Simulation summary

Formula & Space group & Case & Theory & c-axis resistivity scaling figure of merit (ρ$_{0λ}$) [10⁻¹⁶ Ω m²] \\
\hline
Ba$_2$P & I4$_1$/amd & in the Sr$_2$P lattice & PBEsol & 53.70 \\